When an O atom (neighbours Ga at 1.92 Å (which has 4 O), In at 2.12 Å (5 O), Zn at 2.19 Å (4 O), In at 2.29 Å (4 O); 2.54 Å from the defect) at an O vacancy holding one H (charge -1; as H on metal; the missing O was bonded to 3 In and 1 Zn; nearest metals In at 1.7 Å, Zn at 1.7 Å, In at 2.1 Å, In at 2.5 Å and Ga at 3.6 Å) in amorphous InGaZnO$_{4}$ (a-InGaZnO$_{4}$) is calculated with r2SCAN meta-GGA (remark: not checked against measurements; a learned potential made the glass; it may ionize in a larger cell; metals trap two of the electrons, and in HSE06 such forms are almost never as stable as charge +1; without the cell's charged background, about 0.2 eV higher per unit of positive charge; with the core hole its sign may differ), the initial-state O 1s core-level shift (CLS) from the mean O binding energy in the defect-free film is 0.63 eV and the initial-state contribution to the O 1s binding energy shift, referenced to the same atom with no defect present is 0.34 eV.
We ran r2SCAN meta-GGA on an O atom (bonded to 1 In, 1 Ga and 2 Zn; to 2 In, 1 Ga and 1 Zn without the defect; 2.45 Å from the defect) at interstitial H (charge -1; as H on metal; nearest metals In at 1.8 Å, Ga at 1.9 Å, In at 2.5 Å, Zn at 2.6 Å and In at 3.2 Å) in amorphous 2:3:1 indium-gallium-zinc oxide (remark: not checked against measurements; a learned potential made the glass; usually not the lowest form at this charge; without the cell's charged background, about 0.2 eV higher per unit of positive charge; with the core hole its sign may differ) and found that its initial-state O 1s core-level shift (CLS) from the mean O binding energy in the defect-free film is 0.57 eV and its initial-state contribution to the O 1s binding energy shift, referenced to the same atom with no defect present is -0.08 eV.
When an O atom (bonded to 3 In and 1 Ga; 3.47 Å from the defect) at an O vacancy with one H 2.2 Å away (charge -1; as H on metal; the missing O was bonded to 4 In; the metals nearest to the vacant site are In at 1.8 Å, In at 2.0 Å, In at 2.4 Å, In at 2.6 Å and In at 3.7 Å) in amorphous 3:1:1 indium-gallium-zinc oxide is calculated with r2SCAN meta-GGA (remark: not checked against measurements; a learned potential made the glass; it may ionize in a larger cell; metals trap two of the electrons, and in HSE06 such forms are almost never as stable as charge +1; without the cell's charged background, about 0.2 eV higher per unit of positive charge; with the core hole its sign may differ), the initial-state O 1s core-level shift (CLS) from the mean O binding energy in the defect-free film is 0.46 eV and the initial-state contribution to the O 1s binding energy shift, referenced to the same atom with no defect present is -0.09 eV.
We ran r2SCAN meta-GGA on an O atom (bonded to 3 Ga; 2.52 Å from the defect) at interstitial H (charge -1; as H on metal; nearest metals Ga at 1.7 Å, Ga at 1.8 Å, Ga at 2.8 Å, Ga at 3.0 Å and Ga at 3.6 Å) in amorphous ternary oxide containing gallium and zinc in a mole ratio of 5 to 1 (remark: not checked against measurements; a learned potential made the glass; usually not the lowest form at this charge; includes a lasting rearrangement of the glass; without the cell's charged background, about 0.2 eV higher per unit of positive charge; with the core hole its sign may differ) and found that its initial-state O 1s core-level shift (CLS) from the mean O binding energy in the defect-free film is 0.25 eV and its initial-state contribution to the O 1s binding energy shift, referenced to the same atom with no defect present is 0.14 eV.